DFT results

Calculations on the reaction P=O + HCl → P(Cl)-OH of one molecule with one P=O bond in P2O5-SiO2 glass with an atomic ratio Si:P of 8:1 (model composition Si32P4O74) (at one 1.45 Å bond picked as typical, with the attacked P bonded to O at 1.45, O at 1.57, O at 1.58 and O at 1.58 Å, and the double bond's O to 1 P, at the transition state) with r2SCAN+rVV10 (remark: the glass is a bond-switching model) yield a net Bader charge of the phosphorus atom under attack of 3.64 e, a Bader charge of the double-bond O of -1.41 e, a Bader charge of the chlorine from the molecule of -0.64 e and an AIM charge on the hydrogen atom being transferred of 0.67 e.